At the DFT-PBE level, a (11-20)-oriented rhombohedral CuInPI surface (space group No. 160) (6.2-Å-thick slab) (remark: doubtful: it includes the strain energy of another functional's geometry) shows a γ_surf of 0.35 J m-2.